1. surface-fluorinated monoclinic HfO$_{2}$(001) bearing 7.6 bridging fluorine atoms per square nanometer, surface Hf atom (bonded to 4 O and 2 F, and to F of the adsorbate; 1.0 Å below the adsorbate-free surface's top heavy atom) beside intact adsorbed ClF3, coverage 0.95 per nm²: HSE06 ΔSCF on r2SCAN+rVV10 geometries (remark: its lab check passed, but had no case like this; one of several forms of this termination; the surface is metastable, as it has a lower form; at best metastable, as a reacted form is lower; less sure for a transition metal in a compound) XPS chemical shift of Hf 4f7/2 from the substrate component 0.22 eV